Crystal, Space group, Method, Bulk modulus [GPa]
Au4RbCs5I2, C2/m, PBEsol, 10
CuScHf, I4mm, PET-MAD-S 1.6 (machine-learned potential), 84
BeCd3Te3S, Cm, PET-MAD-S 1.6 (machine-learned potential), 47
SnHf2Te3H6, Cm, PET-OMAD-S (machine-learned potential), 67
Rb4SeS5, Cm, PET-MAD-S 1.6 (machine-learned potential), 17
ZnSc2Ta3, P4/mmm, PBEsol, 131
CrMo3, Pm-3n, PBEsol, 275
AuAgRb2S2, P-6m2, PET-MAD-S 1.6+D3(BJ) (machine-learned potential), 40
aluminum vanadate, Fd-3m, PET-MAD-S 1.6 (machine-learned potential), 199
NbTiZr2Ge2, P-4m2, PBEsol, 149
HfCuYS4, Imma, PBEsol, 81
MoW2TaAs4, Pmm2, PBEsol, 206
Al2GaZr, I4/mmm, LDA, 114
InCuHfSe3, Cmcm, PET-OMat-S (machine-learned potential), 37
Zr3LaN4, Pm-3m, PBEsol, 221
CrBa2O4, I4/mmm, r2SCAN, 94
Cu2NiFe, I-4m2, MACE-MPA-0 (machine-learned potential), 169
CdZn4S3Se2, I4mm, SevenNet-0 (machine-learned potential), 63
Ag2YSr, P4/mmm, PET-OMAD-S (machine-learned potential), 45
HfTiMoNi, P4mm, PBEsol, 169
ZrRuNiAl, F-43m, r2SCAN, 182
ZnMg4S2Te2Se, Cm, PBEsol, 48
MgHf3N, Pm-3m, LDA, 157
Ni2AuSi, P4/mmm, HSE06, 199